Calculated properties

formula	space group	case	functional	surface energy [J/m²]	experimental value
hcp Cd	-	(101̄0) slab, 10.2 Å film	PBEsol	0.50	Cd (phase not stated): mean surface energy = 0.67 J/m² (573 K)
rock-salt PbTe	-	(110) slab, 13.7 Å film	PBEsol	0.35	-
cubic GaP	-	(110) slab, 7.7 Å film	PBEsol	0.87	surface energy = 1.9 J/m² (zinc-blende, (110) face)
CK₂Sn₂Te	P3m1	(112̄0) slab, 3.8 Å film	PET-OMat-S (machine-learned potential)	0.06	-
hafnium tungsten chromium nitride (HfW₂CrN₂)	P4mm	(110) slab, 6.4 Å film	PET-OMat-S (machine-learned potential)	1.75	-
pyrite-type Se₂Zn	-	(110) slab, 8.8 Å film	PBEsol	0.43	-
fcc Au	-	(311) slab, 11.1 Å film	PBEsol	1.20	Au (fcc, Fm-3m): mean surface energy = 1.4 J/m²
silver indium sulfide (AgInS₂)	P3m1	(112̄0) slab, 4.1 Å film	PBEsol	0.23	-